{"compound": "ScTeSe2", "space_group": "#63", "method": "r2SCAN+D4", "density [g/cm³]": 5.89, "energy above competing phases [meV/atom]": 310, "states at Fermi level [per eV per atom]": 0.36}
{"compound": "Ruddlesden-Popper Al2La2SrO7", "method": "r²SCAN", "density [g/cm³]": 6.09, "cohesive energy [eV/atom]": 6.57}
{"compound": "HfTi2AlN", "space_group": "Cmcm", "method": "r²SCAN", "density [g/cm³]": 7.10, "energy above competing phases [meV/atom]": -1, "cohesive energy [eV/atom]": 5.91, "states at Fermi level [per eV per atom]": 0.45}
{"compound": "RbSbSe2", "space_group": "C2/c", "method": "r2SCAN+rVV10", "density [g/cm³]": 4.28, "energy above competing phases [meV/atom]": 20, "cohesive energy [eV/atom]": 3.06}
{"compound": "vanadium ruthenium germanide (V5Ru6Ge)", "space_group": "#10", "method": "r²SCAN", "density [g/cm³]": 9.63, "energy above competing phases [meV/atom]": 2, "cohesive energy [eV/atom]": 5.78, "states at Fermi level [per eV per atom]": 0.50}
{"compound": "Ag2GeTe2S", "space_group": "#36", "method": "r2SCAN+rVV10", "density [g/cm³]": 5.82, "energy above competing phases [meV/atom]": 59, "cohesive energy [eV/atom]": 3.17}
{"compound": "Ni28Si42N", "space_group": "#1", "system": "no spin", "method": "r²SCAN", "density [g/cm³]": 5.20, "cohesive energy [eV/atom]": 5.02, "states at Fermi level [per eV per atom]": 0.266}
{"compound": "CeGeSi", "space_group": "I41md", "method": "r²SCAN", "density [g/cm³]": 6.13, "energy above competing phases [meV/atom]": 49, "cohesive energy [eV/atom]": 4.81, "states at Fermi level [per eV per atom]": 0.73}
{"compound": "CaSc2O4", "space_group": "Pnma", "method": "r²SCAN", "density [g/cm³]": 3.93, "energy above competing phases [meV/atom]": -16, "cohesive energy [eV/atom]": 6.75, "expt.": "density = 3.89 g/cm³"}
{"compound": "strontium gold phosphide (SrAuP)", "space_group": "#194", "method": "HSE06", "density [g/cm³]": 7.55, "energy above competing phases [meV/atom]": -116}
{"compound": "TlTeS", "space_group": "#14", "method": "r2SCAN+rVV10", "density [g/cm³]": 6.59, "energy above competing phases [meV/atom]": 95, "cohesive energy [eV/atom]": 2.80}
{"compound": "barium cadmium titanium oxide (Ba15CdTi24O64)", "space_group": "#8", "method": "r²SCAN", "density [g/cm³]": 4.83, "energy above competing phases [meV/atom]": 79, "cohesive energy [eV/atom]": 6.40}
{"compound": "MnPt6Cu", "space_group": "Fm-3m", "method": "r²SCAN", "density [g/cm³]": 18.20, "cohesive energy [eV/atom]": 5.46}
{"compound": "lanthanum thorium sulfide (LaTh3S4)", "space_group": "#12", "method": "r²SCAN", "density [g/cm³]": 8.37, "energy above competing phases [meV/atom]": 10, "cohesive energy [eV/atom]": 6.33, "states at Fermi level [per eV per atom]": 0.54}
{"compound": "Ti8ON3", "space_group": "R-3m", "system": "no spin", "method": "r²SCAN", "density [g/cm³]": 4.92, "cohesive energy [eV/atom]": 6.03, "states at Fermi level [per eV per atom]": 0.766}
{"compound": "Zr2AlC MAX phase", "space_group": "P63/mmc", "method": "r²SCAN", "density [g/cm³]": 5.29, "energy above competing phases [meV/atom]": 47, "cohesive energy [eV/atom]": 6.39, "states at Fermi level [per eV per atom]": 0.29, "expt.": "density = 5.3 g/cm³ (theoretical density from lattice parameters)"}
{"compound": "Ti4CN3", "space_group": "#166", "method": "PBEsol", "density [g/cm³]": 5.40, "energy above competing phases [meV/atom]": 9, "states at Fermi level [per eV per atom]": 0.35}
{"compound": "FeB2 (iron diboride)", "space_group": "#62", "method": "r²SCAN", "density [g/cm³]": 6.06, "energy above competing phases [meV/atom]": 40, "cohesive energy [eV/atom]": 5.82}
{"compound": "W23TcN48", "space_group": "C222", "method": "r²SCAN", "density [g/cm³]": 5.57, "energy above competing phases [meV/atom]": 190, "cohesive energy [eV/atom]": 6.09, "states at Fermi level [per eV per atom]": 0.11}
{"compound": "platinum telluride (Pt2Te3)", "space_group": "#166", "method": "r2SCAN+rVV10", "density [g/cm³]": 10.66, "energy above competing phases [meV/atom]": -2, "cohesive energy [eV/atom]": 4.33, "states at Fermi level [per eV per atom]": 0.26}
{"compound": "Sr6Ge5N2", "space_group": "#59", "method": "r²SCAN", "density [g/cm³]": 4.62, "energy above competing phases [meV/atom]": -8, "cohesive energy [eV/atom]": 3.83, "states at Fermi level [per eV per atom]": 0.11}
{"compound": "Ge2MoO6", "space_group": "#15", "method": "r2SCAN+U", "density [g/cm³]": 4.70, "energy above competing phases [meV/atom]": 109}
{"compound": "lanthanum gallium oxide (La4Ga2O)", "space_group": "#139", "method": "r²SCAN", "density [g/cm³]": 6.06, "energy above competing phases [meV/atom]": 71, "cohesive energy [eV/atom]": 4.69, "states at Fermi level [per eV per atom]": 0.58}
{"compound": "erbium palladium silicide (ErPdSi)", "space_group": "#59", "method": "r²SCAN", "density [g/cm³]": 9.17, "energy above competing phases [meV/atom]": -45, "states at Fermi level [per eV per atom]": 0.28}